ordered Ca2Al1.5Ga0.5O5 (C2/m); LDA (remark: doubtful: it includes the strain energy of another functional's geometry); energy of mixing ΔE_mix (reference states: Ca2Al2O5 and Ca2Ga2O5, both in space group Fmmm): 10.68 meV atom⁻¹